Within PBEsol+D3(BJ), a (112̄0)-oriented surface of ordered Cd₀.₂Hg₀.₄Zn₀.₄S in R3m, No. 160 (t_film = 8.0 Å) (remark: doubtful: it includes the strain energy of another functional's geometry) is found to have a surface energy σ of 0.59 J m⁻².
MoNiB₂ in P2₁/m, No. 11 was studied in MACE-MPA-0 (machine-learned potential), where its mean atomic volume equals 9.2 A^3/atom.
A neutral Zn vacancy (4-fold site) in Zn2GeSiN4 in Pm (32-atom cell, from the pure elements) was studied in HSE (remark: doubtful: it includes the strain energy of another functional's geometry), where its defect formation energy equals 5.51 eV.
Within r2SCAN+rVV10, a Bi_Se center in ordered Hg₀.₅Zn₀.₅S₀.₇₅Se₀.₂₅ in Cm, No. 8 (1-in-4 replacement) (remark: doubtful: it includes the strain energy of another functional's geometry) is found to have a substitutional energy of 2.62 eV.
SnZrCl6 in R-3 was studied in TPSSh, where its calculated max. energy gap near EF equals 3.001 eV and its calculated occupied-unoccupied gap equals 3.001 eV.
Within r2SCANh, ordered In₀.₂₅Al₀.₅Ga₀.₂₅As₀.₅Sb₀.₅ in Cm, No. 8 is found to have a calculated band gap of 1.19 eV.
A (112̄0)-oriented surface of Sc₄PtAu₂Zn in R3̄m, No. 166 (t_film = 4.7 Å) was studied in HSE, where its near-Fermi-level density of states (DOS, window half-width ≈ 0.2 eV) equals 0.572 states/eV per atom.
Within HSE, a (112̄0)-oriented surface of RbNbCl₆ in R3̄m, No. 166 (t_film = 9.6 Å) is found to have an E_vac − E_CBM of 4.86 eV.